Computed values

[PBE] TmFe4As2 (thulium iron arsenide) (No. 136): formation energy = -0.43 eV per atom
[LAK] Hf2Zr3O10 (R-3m), -3% uniaxial strain along [0001], other dimensions held: hole mass (harmonic mean over directions) = 0.720 m_e